DFT results

amorphous SiO₂ with 4.1×10¹⁴ OH/cm², reaction [C6H4N3]* + MoO2Cl2 → Cl* + [C6H4N3]MoO2Cl at a full inhibitor layer of benzotriazole (bound by benzotriazole + OH* → C6H4N3* + H2O; 2.1 per nm²), 1.45 nm² surface unit cell / r²SCAN+rVV10 (remark: an unconfirmed saddle; one patch of a glass that a learned potential made; the slab has a lower form) / partial charge of the reacting Si atom at the transition state from Bader analysis 3.28 e / partial charge of the reacting N atom at the transition state from Bader analysis -0.15 e / partial charge of the reacting Mo atom at the transition state from Bader analysis 2.50 e / partial charge of the reacting Cl atom at the transition state from Bader analysis -0.73 e